Computed values

According to LAK ΔSCF on r2SCAN geometries, an O atom (bonded to 5 Ti at 2.08 to 2.33 Å; 0.1 Å from the defect's centre; in the electrode's outer plane) at an N vacancy (in the electrode's outer plane) in a stack of (010)-oriented monoclinic ZrO2 between two (001)-oriented TiN electrodes with O added at an areal density of 5.5 nm⁻² (remark: atoms' shifts narrowly missed their lab check; one small model of the interface; includes a wider rearrangement of the stack; atoms move off their sites; the shift's zero is unsure by a few tenths of an eV) has a core-level O 1s binding-energy shift (relative to the mean line 3 to 5.5 Å from the metal in the monoclinic ZrO2(010) without the defect) of 0.02 eV.
At the HSE06-D3(BJ)//r2SCAN+rVV10 level, the etch step (*Si)GeH2(OH) + H2O(g) → *SiH + GeH2(OH)2(g) (H2O breaking the last Ge-Si back bond) on hydrogen-terminated silicon (111) with one Si-H bond per top-layer atom (1.15 nm² cell) (remark: its k-points omit Γ, so the gap may be too wide; the reference surface relaxed to a lower form) shows a calculated gap of the thin slab with its surface states (before the step) of 1.85 eV, a highest occupied level of the slab (before the step, relative to vacuum) of -5.56 eV, a lowest unoccupied level of the slab (before the step, relative to vacuum) of -3.70 eV, a calculated gap of the thin slab with its surface states (at the transition state) of 1.85 eV, a calculated gap of the thin slab with its surface states (after the step, with any gaseous product gone) of 1.85 eV and a highest occupied level of the slab (after the step, with any gaseous product gone, relative to vacuum) of -5.27 eV.